DFT results

crystal  space group  functional  result
hexagonal ReOsB4  P-6m2, #187  DFT (PBE)  ΔE_f -0.35 eV per atom
ThV2Al20  Fd-3m  r2SCAN meta-GGA  magnetic moment 0.00 μB per atom